Computed values

We ran HSE06+D3(BJ) on TiS5 (space group Cmcm) and found that its calculated VBM–CBM gap is 0.00 eV. We ran TASK on NiPt3O8 (space group P-3m1, trigonal) (biaxial ε_∥ = +2.25%, (0001) plane) and found that its calculated VBM–CBM gap is 0.80 eV. When LaTiPt2Ge2 (space group P-3m1, trigonal) is calculated with BEEF-vdW, the calculated VBM–CBM gap is 0.00 eV. When HfWZr2Si4 (space group Pmm2, orthorhombic) is calculated with LDA, the calculated VBM–CBM gap is 0.00 eV. When MgCuAgZn6 (space group Cm, monoclinic) (biaxial ε_∥ = +1.5%, (010) plane) is calculated with HSE06, the calculated VBM–CBM gap is 0.00 eV. We ran r²SCAN on Ni8PdAuSn2 (space group P-1, triclinic) and found that its calculated VBM–CBM gap is 0.00 eV. When Mg4Zn2S3Te3 (space group P3m1, trigonal) (with the lattice vectors of Cd4Zn2S3Te3) is calculated with r2SCANh, the calculated VBM–CBM gap is 2.37 eV. When BaGa2Se4 (space group Cccm, orthorhombic) (biaxial ε_∥ = +0.75%, (010) plane) is calculated with DD-r2SCANH, the calculated VBM–CBM gap is 3.22 eV. When Nb2AuAl3 (space group R-3m, rhombohedral) is calculated with PBEsol, the calculated VBM–CBM gap is 0.00 eV. When BiSbTe2Se2 (space group Cm, monoclinic) (1.5 GPa) is calculated with r²SCAN, the calculated VBM–CBM gap is 0.00 eV. When C5H5Br5 (space group P21/c, monoclinic) (8 GPa) is calculated with v2-sregTM, the calculated VBM–CBM gap is 3.48 eV. We ran DSH on KCO2H (space group Cmcm, orthorhombic) and found that its calculated VBM–CBM gap is 9.27 eV.